Formula & Symmetry & System & Theory & Remark & Result \\
\hline
RuAl & Pm-3m & in compression along [100], other stresses relaxed & r2SCAN & the structure may change to another form before the highest stress; past the first instability in r2SCAN & min. phonon freq. (19.5% compressive strain, small-supercell q-points, excl. Γ acoustic modes, imaginary if < 0) -4.08 THz; min. phonon freq. (30% compressive strain, small-supercell q-points, excl. Γ acoustic modes, imaginary if < 0) -8.05 THz \\
hexagonal aluminium nitride & P6$_{3}$mc, hexagonal & B4 structure, compression ∥ [0001], uniaxial stress state & r2SCAN & - & min. phonon freq. (8% compressive strain, small-supercell q-points, excl. Γ acoustic modes, imaginary if < 0) 6.32 THz \\
cubic germanium & Fd$\bar{3}$m, cubic & pulled along [100] under a steady isostatic pressure of 8 GPa, otherwise free to deform, stress and strain zeroed after pressurization & r2SCAN & past the first instability in r2SCAN & lowest phonon frequency at 22.5% tensile strain (small-supercell wavevectors, translational modes excluded, negative if imaginary) 1.33 THz \\
hexagonal tantalum(III) nitride & P$\bar{6}$m2, hexagonal & WC prototype, fully relaxed shear in the (0001)[2$\bar{1}$$\bar{1}$0] slip system & r2SCAN & - & frequency of the softest non-translational phonon mode in a small supercell under 14% shear strain (negative values denote imaginary modes) 3.81 THz \\
cubic titanium(III) nitride & Fm$\bar{3}$m, cubic & shear plane (110), shear direction [1$\bar{1}$0], isotropic tension held at 2 GPa, remaining stresses relaxed, with the hydrostatically expanded crystal as the stress and strain reference & r2SCAN & - & frequency of the softest non-translational phonon mode in a small supercell under 10.5% shear strain (negative values denote imaginary modes) 1.75 THz \\
cubic elemental tantalum & Im$\bar{3}$m, cubic & (100) equi-biaxial tensile straining with free Poisson relaxation perpendicular to the plane & r2SCAN & - & frequency of the softest non-translational phonon mode in a small supercell under 3.5% biaxial strain (negative values denote imaginary modes) 1.45 THz \\
hexagonal carbon & P6$_{3}$/mmc, hexagonal & layered graphitic form, fully relaxed shear deformation on the (0001)[1$\bar{1}$00] slip system & r2SCAN+rVV10 & - & frequency of the softest non-translational phonon mode in a small supercell under 6.1% shear strain (negative values denote imaginary modes) 1.17 THz \\
cubic magnesium monoxide & Fm$\bar{3}$m, cubic & under [111] uniaxial tensile stress & r2SCAN & past the first instability in r2SCAN & lowest phonon frequency at 17.5% tensile strain (small-supercell wavevectors, translational modes excluded, negative if imaginary) 2.58 THz; lowest phonon frequency at 20% tensile strain (small-supercell wavevectors, translational modes excluded, negative if imaginary) -1.66 THz; lowest phonon frequency at 22.5% tensile strain (small-supercell wavevectors, translational modes excluded, negative if imaginary) -3.79 THz; lowest phonon frequency at 35% tensile strain (small-supercell wavevectors, translational modes excluded, negative if imaginary) -9.48 THz \\